Simulation summary

orthorhombic RhSi by RPBE + Boltzmann transport (remark: the same calculation in r2SCAN missed its lab check) -> phonon-limited electrical resistivity along a at 373 K 346 micro-ohm cm, ρb(373 K), phonon-limited 35.8 micro-ohm cm, ρc(373 K), phonon-limited 95.0 micro-ohm cm, directionally averaged electron-phonon resistivity at 373 K 72.6 micro-ohm cm
LaOs₂Si₂ (space group #139) by PBEsol + Boltzmann transport (remark: the same calculation in r2SCAN missed its lab check) -> phonon-limited electrical resistivity along a at 373 K 31.1 micro-ohm cm, ρc(373 K), phonon-limited 13.6 micro-ohm cm, directionally averaged electron-phonon resistivity at 373 K 21.7 micro-ohm cm
AlB2-type ScB₂ by r²SCAN + Boltzmann transport (remark: this method missed its lab check) -> phonon-limited electrical resistivity along a at 373 K 12.2 micro-ohm cm, ρc(373 K), phonon-limited 13.8 micro-ohm cm, directionally averaged electron-phonon resistivity at 373 K 12.7 micro-ohm cm
CaZn₅ (space group #191) by r²SCAN + Boltzmann transport (remark: this method missed its lab check) -> phonon-limited electrical resistivity along a at 373 K 18.1 micro-ohm cm, ρc(373 K), phonon-limited 11.8 micro-ohm cm, directionally averaged electron-phonon resistivity at 373 K 15.4 micro-ohm cm